DFT results

At the DFT-r2SCAN level, a substitutional cadmium impurity at the aluminum site in La4AlSn3 intermetallic (space group Pmm2) (on 1 of 4 sublattice sites) shows an a-axis lattice constant of 4.439 Å, a length of lattice vector b of 4.811 Å, a cell parameter along the c axis of 11.97 Å, an average distance from the dopant site to its 2 nearest neighbors of 2.962 Å and a relative variation of the volume per atom of 0.550 %.